Computed values

1. trigonal HfPt2O6 (P-31m): r2SCAN meta-GGA lattice constant a 5.187 Å, cell parameter along the c axis 4.394 Å, mass density 10.78 g/cm3, ⟨dNN⟩ 2.019 Å, shortest interatomic distance d_min 2.008 Å
2. Sc3In3Ga2N8 (C2/m): r2SCAN meta-GGA lattice constant a 9.959 Å, unit cell dimension b 4.550 Å, cell parameter along the c axis 9.035 Å
3. monoclinic In5Ga2AsSb6 (Cm): r2SCAN meta-GGA lattice constant a 7.805 Å, unit cell dimension b 4.505 Å, cell parameter along the c axis 25.96 Å
4. Nb3In (Pm-3n), Mn substituting for In, 1 in 8: r2SCAN meta-GGA lattice constant a 5.279 Å, average distance from the impurity site to the 12 nearest atoms 2.853 Å, relative variation of the volume per atom -1.555 %
5. monoclinic Sc2FeSi2 (C2/m), Al_Si center (3-fold site), 1 in 12: r2SCAN meta-GGA lattice constant a 9.859 Å, unit cell dimension b 3.993 Å, cell parameter along the c axis 9.403 Å, average distance from the impurity site to the 3 nearest atoms 2.352 Å, relative variation of the volume per atom 0.969 %
6. cubic MgYCu4 (F-43m): r2SCAN meta-GGA lattice constant a 7.172 Å, mass density 6.615 g/cm3, ⟨dNN⟩ 2.663 Å, mean separation ⟨d⟩ between copper and its 6 closest neighbors 2.536 Å
7. monoclinic niobium tetratelluride (NbTe4) (C2/c): DFT (PBEsol) lattice constant a 9.212 Å, unit cell dimension b 9.215 Å, cell parameter along the c axis 6.784 Å
8. tetragonal Fe4PtNi3 (P4/mmm), Pd_Ni center (site 1 of 3), 1 in 12: r2SCAN meta-GGA lattice constant a 3.642 Å, cell parameter along the c axis 7.269 Å, average distance from the impurity site to the 12 nearest atoms 2.591 Å, relative variation of the volume per atom 1.396 %